Calculated properties

| Crystal | Case | Method | Remark | A_iso(¹⁷⁷Hf) [MHz] | Axial part (A∥ − A_iso)/2 of the ¹⁷⁷Hf hyperfine tensor [MHz] |
|---|---|---|---|---|---|
| monoclinic HfO2 | W_Hf–La_Hf center, charge +2, spin 1/2, about C1 symmetry, nucleus: Hf with 7 O at 2.01 to 2.56 Å, 2.56 Å from the atom with the most spin | r2SCAN on HSE06 geometries | the isotropic part lacks core polarization | -17.2 | -0.75 |